{"compound": "Zr2O", "space_group": "P-3m1", "system": "(11-20) surface plane, 4.9 Å thick film", "method": "r²SCAN", "surface energy γ [J/m²]": 1.84}
{"compound": "L12 Cu3Zn", "system": "(111) surface plane, 6.3 Å thick film", "method": "PBEsol", "surface energy γ [J/m²]": 1.43}
{"compound": "SrMg2InSn", "space_group": "I4mm", "system": "(100) surface plane, 9.3 Å thick film", "method": "PET-MAD-S 1.6 (machine-learned potential)", "surface energy γ [J/m²]": 0.82}
{"compound": "CrTi2MoN4", "space_group": "P3m1", "system": "(11-20) surface plane, 7.0 Å thick film", "method": "LDA", "remark": "doubtful: it includes the strain energy of another functional's geometry", "surface energy γ [J/m²]": 2.80}
{"compound": "MnZnF4", "space_group": "P21/c", "system": "(010) surface, 7.2 Å film", "method": "MACE-MPA-0 (machine-learned potential)", "remark": "not the ground state", "surface energy γ [J/m²]": 0.46}
{"compound": "CoPt2", "space_group": "P-62m", "system": "(10-10) surface plane, 12.6 Å thick film", "method": "PBEsol", "surface energy γ [J/m²]": 2.10}
{"compound": "Ca3MgIn4", "space_group": "P4/mmm", "system": "(110) surface plane, 7.9 Å thick film", "method": "MACE-MPA-0 (machine-learned potential)", "remark": "doubtful: the cell's symmetry or starting geometry may have kept it from a lower structure", "surface energy γ [J/m²]": 0.53}
{"compound": "Mg3PtAu2", "space_group": "P4/mmm", "system": "(110) surface plane, 9.0 Å thick film", "method": "WC", "remark": "doubtful: it includes the strain energy of another functional's geometry", "surface energy γ [J/m²]": 1.29}
{"compound": "InGa2AsSb2", "space_group": "Imm2", "system": "(100) surface plane, 8.6 Å thick film", "method": "PBEsol", "surface energy γ [J/m²]": 0.53}
{"compound": "Pt2AgCu4", "space_group": "R3m", "system": "(11-20) surface plane, 5.4 Å thick film", "method": "HSE06", "remark": "doubtful: it includes the strain energy of another functional's geometry", "surface energy γ [J/m²]": 1.59}
{"compound": "Pt8Ag", "space_group": "I4/mmm", "system": "(100) surface, 5.0 Å film", "method": "PET-OMAD-S (machine-learned potential)", "surface energy γ [J/m²]": 2.27}
{"compound": "Mg3Y3Pd2Au", "space_group": "P-62m", "system": "(10-10) surface plane, 19.3 Å thick film", "method": "r2SCAN+SOC", "surface energy γ [J/m²]": 1.22}
{"compound": "SrBiO2Br", "space_group": "P21/m", "system": "(110) surface plane, 10.8 Å thick film", "method": "r2SCAN+rVV10", "surface energy γ [J/m²]": 0.56}
{"compound": "CaPt6B2", "space_group": "P6/mmm", "system": "(10-11) surface plane, 14.4 Å thick film", "method": "SG4", "remark": "doubtful: it includes the strain energy of another functional's geometry", "surface energy γ [J/m²]": 1.85}
{"compound": "RaF2", "space_group": "Fm-3m", "system": "(110) surface plane, 6.7 Å thick film", "method": "r²SCAN", "surface energy γ [J/m²]": 0.46}
{"compound": "Ti2Ni", "space_group": "Cmcm", "system": "(110) surface, 8.5 Å film", "method": "OFR2", "remark": "doubtful: it includes the strain energy of another functional's geometry", "surface energy γ [J/m²]": 2.25}
{"compound": "Ba2IrO4", "space_group": "I4/mmm", "system": "(100) surface plane, 4.0 Å thick film", "method": "SevenNet-0 (machine-learned potential)", "surface energy γ [J/m²]": 0.50}
{"compound": "HfNbCSn", "space_group": "P-3m1", "system": "(11-20) surface plane, 8.2 Å thick film", "method": "SG4", "remark": "doubtful: it includes the strain energy of another functional's geometry", "surface energy γ [J/m²]": 2.37}
{"compound": "TbRh2Ge2", "space_group": "I4/mmm", "system": "(100) surface, 8.2 Å film", "method": "PBEsol+SOC", "surface energy γ [J/m²]": 1.75}
{"compound": "InAlAsSb", "space_group": "Pmmn", "system": "(100) surface plane, 22.5 Å thick film", "method": "LDA", "remark": "doubtful: it includes the strain energy of another functional's geometry", "surface energy γ [J/m²]": 0.53}
{"compound": "Hf3RuPd2", "space_group": "P4/mmm", "system": "(110) surface plane, 9.0 Å thick film", "method": "PBEsol", "surface energy γ [J/m²]": 1.78}
{"compound": "YInV2O8", "space_group": "I-4m2", "system": "(100) surface, 10.5 Å film", "method": "TM", "remark": "doubtful: it includes the strain energy of another functional's geometry", "surface energy γ [J/m²]": 0.65}
{"compound": "Sc4Au3In", "space_group": "R-3m", "system": "(11-20) surface plane, 7.2 Å thick film", "method": "HSE06", "remark": "doubtful: it includes the strain energy of another functional's geometry", "surface energy γ [J/m²]": 1.15}
{"compound": "Mg6Y2Zr", "space_group": "P6/mmm", "system": "(10-10) surface, 7.7 Å film", "method": "HSE06", "remark": "doubtful: it includes the strain energy of another functional's geometry", "surface energy γ [J/m²]": 0.95}
{"compound": "Ir3Rh", "space_group": "Pm-3m", "system": "(111) surface plane, 4.4 Å thick film", "method": "LDA", "remark": "doubtful: it includes the strain energy of another functional's geometry", "surface energy γ [J/m²]": 3.14}
{"compound": "CaRh2Si2", "space_group": "I4/mmm", "system": "(100) surface, 6.1 Å film", "method": "SevenNet-0 (machine-learned potential)", "surface energy γ [J/m²]": 1.38}
{"compound": "Nb2MoZn", "space_group": "P4/mmm", "system": "(110) surface plane, 4.6 Å thick film", "method": "r2SCAN+SOC", "remark": "doubtful: it includes the strain energy of another functional's geometry", "surface energy γ [J/m²]": 2.25}
{"compound": "LaVN2", "space_group": "P3121", "system": "(10-10) surface plane, 6.4 Å thick film", "method": "HSE12s", "remark": "doubtful: it includes the strain energy of another functional's geometry", "surface energy γ [J/m²]": 1.04}
{"compound": "GaAl3BAs5", "space_group": "R3m", "system": "(11-20) surface, 7.8 Å film", "method": "PET-OMAD-S+D3(BJ) (machine-learned potential)", "surface energy γ [J/m²]": 0.90}
{"compound": "RuBiSb", "space_group": "P21/c", "system": "(010) surface, 10.2 Å film", "method": "SCAN+rVV10", "remark": "doubtful: it includes the strain energy of another functional's geometry", "surface energy γ [J/m²]": 1.27}
{"compound": "MgScGa", "space_group": "Pnma", "system": "(001) surface plane, 12.4 Å thick film", "method": "r²SCAN", "surface energy γ [J/m²]": 1.38}
{"compound": "MgAg8Sn2", "space_group": "C2/m", "system": "(110) surface, 3.9 Å film", "method": "r2SCAN+rVV10", "remark": "doubtful: it includes the strain energy of another functional's geometry", "surface energy γ [J/m²]": 1.10}